CaIrGa3 (space group I4mm, #107)
functional: r²SCAN
(ρλ)_c: 13.89 10⁻¹⁶ Ω m²

Hg2Mg2Se3Te (space group P-4m2, #115), -1.6% biaxial strain parallel to (100)
functional: PBEsol
cell volume per atom: 28.4 Å^3/atom

Sr2Mg3O5 (space group Immm), +1.6% uniaxial strain along [001], other dimensions held
functional: r²SCAN
lowest optical-branch frequency at the BZ center (negative for an imaginary mode): -87.41 cm^-1
mean clamped-ion dielectric constant: 3.440
n_∞ (orientational average): 1.855

Mg6GeO8 (space group Fm-3m, #225), P = 6 GPa
functional: G0W0+BSE
index of refraction n at a wavelength of 589 nm accounting for electron-hole attraction: 1.732

Ti2Ge (space group I4/mcm, #140)
functional: r2SCAN+SOC
cell volume per atom: 16.1 Å^3/atom

fluorite-type PtSn2, (111) in-plane biaxial strain of +2%, no out-of-plane cell relaxation
functional: r²SCAN
remark: without LO-TO splitting
highest Γ-point phonon frequency: 133 cm^-1

TiMo5AlAg (space group Pmm2, #25)
functional: r²SCAN
remark: doubtful
electron-phonon mass enhancement parameter λ: 0.928
electronic mean free path at T = 300 K: 1.440 nm

Ga3PAsSb (space group C222, #21)
functional: r²SCAN
cell volume per atom: 23.8 Å^3/atom